Simulation summary

compound & space group & case & method & result \\
\hline
TaWS$_{3}$Se & R3m, #160 & - & vdW-DF2 & density of states within about 0.2 eV of the Fermi level 0.448 states/eV per atom \\
Zr$_{2}$FeAl$_{3}$ & R$\bar{3}$m, #166 & parallel (FM) spin order & SOGGA & net magnetic moment 0.26 μB/atom \\